Calculations on monoclinic ZrS2Br2 (#12) with DFT-LDA yield an electron band mass of 2.27 m0.

Calculations on hexagonal La2AgSi3 (#187) with MACE-MPA-0 (machine-learned potential) yield a lowest ω_opt(Γ) (< 0 if imaginary) of 85.56 cm⁻¹.

With r2SCAN meta-GGA, we obtain for neutral v_Ru (next to 4 Al, 2 Co, 4 Ru and 4 Ta) in orthorhombic TaRu3Co2Al4 (#38) (40-atom cell, from the pure elements) (remark: doubtful) a defect formation energy of 2.09 eV.

Calculations on the (110) surface plane of tetragonal Pd5Cu4 (#139) (5.7 Å film) with r2SCAN meta-GGA yield a computed Eg of 0.00 eV.

Calculations on Cr_Co in hcp Co (#194) (1 in 36) with BEEF-vdW (remark: doubtful) yield a DOS within ~0.4 eV of EF of 0.939 states/eV per atom, a spin polarisation in the vicinity of the Fermi level of -55.99 %, a net μ_spin per cell of 51.61 μ_B and a maximum spin magnetic moment on a single atom of 2.116 μ_B.

Calculations on the (100) surface of CrFe3Ir4 (I4/mmm) (3.7 Å film) with DFT (PBEsol) (remark: doubtful) yield a magnetization M of 0.94 Bohr magnetons per atom.

Calculations on the (110) surface plane of tetragonal AgZn2Ga (#123) (4.8 Å film) with r2SCAN+D4+SOC yield a DOS within ~0.2 eV of EF of 0.265 states/eV per atom.

With r2SCAN+rVV10, we obtain for the (010) surface of CdHgS2 (Pmc21) (7.2 Å film) a γ_surf of 0.33 J m-2.

Calculations on the (0001) surface plane of rhombohedral Cu (#166) (12.4 Å film) with HSE06 hybrid DFT yield a computed Eg of 0.00 eV. When bulk Cu (Fm-3m) is measured, the band gap is 0 eV (a metal, no gap).

Calculations on Mg2Al3B10 (P6/mmm) with HISS yield an elastic stiffness c33 of 452.6 GPa, an elastic stiffness c44 of 44.41 GPa and a polycrystalline Poisson's ratio ν (Hill average) of 0.215.

With BEEF-vdW, we obtain for monoclinic VB2F8 (#12) a maximum spin magnetic moment on a single atom of 2.725 μ_B.

Calculations on orthorhombic Ag5Cu (#38) with vdW-DF2 yield a computed Eg of 0.00 eV.

Calculations on Ga_Pt (next to 2 Co, 4 Fe, 2 Ni and 4 Pt) in orthorhombic Fe4Co2Pt5Ni5 (#38) (1 in 10) with r2SCAN+rVV10 yield a DOS within ~0.4 eV of EF of 0.557 states/eV per atom, a spin polarisation in the vicinity of the Fermi level of -46.79 %, a net μ_spin per cell of 43.13 μ_B and a maximum spin magnetic moment on a single atom of 3.337 μ_B.

With r2SCAN meta-GGA, we obtain for the (110) surface plane of cubic MgScAu2 (#225) (11.7 Å film) (remark: doubtful) a DOS within ~0.2 eV of EF of 0.520 states/eV per atom.

Calculations on F_O in cubic IrO2 (#205) (1 in 16) with HSE06 hybrid DFT yield a DOS within ~0.4 eV of EF of 0.470 states/eV per atom.

With SOGGA, we obtain for MgCdZn2TeSe3 (Pm) (remark: doubtful: it includes the strain energy of another functional's geometry) a formation enthalpy of -0.59 eV/atom.